Computed values

| crystal | space group | method | result |
|---|---|---|---|
| Tl<sub>2</sub>HgMnCl<sub>6</sub> | C2/m | r2SCAN + SOC | Mn orbital magnetic moment (spin quantization axis along [−0.14 0 1]) 0.003 Bohr magnetons; orbital magnetic moment of manganese with spins along the b axis 0.003 Bohr magnetons |
| Hf<sub>3</sub>Fe<sub>8</sub>Ga | R3m | r2SCAN + SOC | Ga orbital moment for magnetization along the c axis -0.003 Bohr magnetons; orbital moment per Ga atom (M ∥ a) -0.002 Bohr magnetons |
| 4H-SrMnO3 | P63/mmc | r2SCAN + SOC | Mn orbital moment for magnetization along the c axis -0.012 Bohr magnetons; orbital moment per Mn atom (M ∥ a) -0.013 Bohr magnetons |
| NaPbCrCl<sub>6</sub> | P-31c | r2SCAN + SOC | Cr orbital moment for magnetization along the c axis -0.019 Bohr magnetons; Cr orbital moment for magnetization along [1 −1 0] -0.019 Bohr magnetons |
| Fe2Ni6Ga | C2/m | r2SCAN + SOC | orbital magnetic moment of iron with spins along the b axis 0.054 Bohr magnetons; Fe orbital magnetic moment (spin quantization axis along [1 0 0.62]) 0.055 Bohr magnetons |
| MnCu<sub>3</sub> | Pm-3m | r2SCAN + SOC | Mn orbital moment for magnetization along the c axis 0.010 Bohr magnetons; orbital moment per Mn atom (M ∥ a) 0.011 Bohr magnetons |
| La<sub>3</sub>MnFeS<sub>7</sub> | P6<sub>3</sub> | r2SCAN + SOC | Mn orbital moment for magnetization along the c axis 0.007 Bohr magnetons; Fe orbital moment for magnetization along the c axis 0.034 Bohr magnetons; orbital moment per Mn atom (M ∥ a) 0.007 Bohr magnetons; orbital moment per Fe atom (M ∥ a) 0.034 Bohr magnetons |
| CrZn6 | Fm-3m | r2SCAN + SOC | Cr orbital moment for magnetization along the c axis -0.019 Bohr magnetons; orbital moment per Cr atom (M ∥ a) -0.018 Bohr magnetons |